DFT results

Within DFT (PBEsol), Ta2O5 in Pmm2 (-1.5% uniaxial strain along [100], other dimensions held) is found to have an effective mass of electrons of 0.54 m₀.
Within DFT (PBE), HfZrTi2O8 in Pm, #6 is found to have a cell volume per atom of 11.8 Å³/atom.
ThZn2 in P6/mmm, #191 (shear strain of +2.4% between the [1-100] and [11-20] directions) was studied in DFT (PBEsol), where its lowest optical-branch frequency at the BZ center (negative for an imaginary mode) equals 111.0 cm⁻¹.
SnN in Fm-3m, #225 was studied in DFT (PBE), where its cell volume per atom equals 15.1 Å³/atom.
Within HSE06@PBE, CdAl2Se2Te2 in C2, #5 ((001) plane strained biaxially by -3%) is found to have a calculated smallest direct gap of 2.212 eV.
PdNi3Si4 in Pm, #6 ((001) plane strained biaxially by -0.75%) was studied in PET-OMat-S (machine-learned potential), where its cell volume per atom equals 12.8 Å³/atom.
Within DFT (LDA), Hf3Ti5N8 in Pmmm is found to have a density of states within about 0.4 eV of the Fermi energy of 0.414 states/eV per atom.
Within DFT (r2SCAN), SrNb2O6 in P4/mmm (+1.5% biaxial strain in the (001) plane) (remark: doubtful) is found to have a hole effective mass (harmonic mean over directions) of 1.488 m₀.